When Ga incorporated on the C sublattice (Ga_C) in 3C-SiC (q = +1, 2S = 2, no scattering by free electrons or holes) is calculated with HSE06 (partly with r2SCAN force constants) + T-matrix and Boltzmann transport (remark: the same calculation in r2SCAN missed its lab check on dopants that give free carriers; the defect's scattering is probably a little low; leaves out scattering by the defect's spin or reorientation; may not be converged in the phonon mesh; rough, as its electronic state depends on the k-points), the κ_lat(300 K) at a defect concentration of 1×10¹⁷ cm⁻³ is 534 W m⁻¹ K⁻¹, the κ_ph (T = 300 K, n_def = 1 × 10¹⁸ cm⁻³) is 491 W m⁻¹ K⁻¹, the 300 K lattice thermal conductivity at a defect density of 1E19 cm-3 is 356 W m⁻¹ K⁻¹ and the κ_L at 300 K with 1 × 10²⁰ defects/cm³ is 173 W m⁻¹ K⁻¹. When neutral loss of PH₃ on electron ionization of gaseous NbCl₅(PH₃) (products: NbCl₅⁺ + PH₃ + 2 e⁻) is calculated with CCSD(T)//ωB97X-D3(BJ) (remark: not checked against measurements), the thermochemical threshold E_th(0 K) is 10.81 eV. We ran RPBE on r2SCAN geometries on one impact of a neutral 15 eV Ar atom on GaN(0001), with three Cl for every four top Ga atoms (incident along the normal, aimed at a point 0.1 Å from the middle of the widest gap between the top atoms, on a line that passes 0.89 Å from Ga 0.1 Å below the top and 0.96 Å from N 0.7 Å below the top, slab at 0 K, at the moment of the greatest force on the projectile) (remark: not checked against measurements; one trajectory, not a mean) and found that its system potential energy measured from that of the unperturbed target and the free projectile is 9.15 eV. When Re hopping between interstitial positions in C2 Si1 Ti3 (P6₃/mmc) is calculated with RPBE on r2SCAN geometries (remark: not checked against measurements), the barrier to migration parallel to the (001) plane is 1.23 eV, the upper limit on the migration energy for diffusion in all three dimensions is 8.23 eV and the solution energy at the highest saddle point, relative to bulk Re is 2.95 eV. When Cu replacing Dy in cubic dysprosia (site 8a, first coordination shell 6 × O, average site–O distance 2.28 Å) is calculated with DD-RSH-CAM (remark: less sure for a partly filled d or f shell; the host's gap may be too wide; this method missed its lab check), the (+/0) donor level above the valence band is 1.71 eV, the donor ionization energy (+/0) is 5.01 eV, the acceptor ionization energy (0/-) is 2.10 eV, the (0/-) acceptor level below the conduction band is 4.62 eV, the (-/2-) double acceptor level above the valence band is 5.65 eV and the (-/2-) double acceptor level below the conduction band is 1.07 eV. When a cluster of 3 Pt atoms on the clean rutile TiO₂(110) surface (lowest-energy 3D or upright configuration) is calculated with r2SCAN+rVV10 (remark: depends on the slab's thickness), the d_min(Pt-Pt) in the cluster is 2.41 Å, the nearest-neighbor distance to a surface O atom is 2.10 Å, the sum of the Bader charges of the cluster atoms is 0.26 e, the cluster net spin magnetic moment from Hirshfeld analysis is 0.0 μB and the adhesion energy relative to the free cluster frozen in its supported geometry (positive = bound) is 4.30 eV. When the band of the bend of OH bonded to Si (mixed with the Si-O stretch of OH bonded to Si; motion of the slab's own bonds; 4 modes per cell) at the reacting site after the step O-H* + SiMe3Cl → O-SiMe2Cl* + CH4 on α-cristobalite SiO₂(101) slab bearing 4.9 single silanols (≡Si-OH) per square nanometer of surface (1.6 nm² supercell) is calculated with r2SCAN+rVV10 (remark: the product may have lower forms), the share of the assigned vibration in the band is 53 %. When an In atom (bonded to 5 O; to 6 O without the defect; 2.44 Å from the defect) at an O vacancy holding one H (charge +1; as H on metal; the missing O was bonded to 3 In; nearest metals In at 2.1 Å, In at 2.3 Å, In at 2.4 Å, Zn at 3.1 Å and In at 3.8 Å) in amorphous InZnO_x (In/Zn = 5/1) is calculated with HSE06 on r2SCAN geometries (remark: such values missed their lab check, which had only other elements; a learned potential made the glass; the sign means little, as η is near 1), the quadrupole coupling constant C_Q of ¹¹⁵In is -238 MHz.